DFT results

hybrid DFT (HSE06) run on Ag₄AuIn (C2/m), (100) facet, 13.0-Å-thick slab (remark: doubtful: it includes the strain energy of another functional's geometry) finished: surface energy = 0.83 J/m2
r²SCAN+D3(BJ)-ATM run on Al₂NP (Pmc2₁) finished: formation energy = -0.99 eV/atom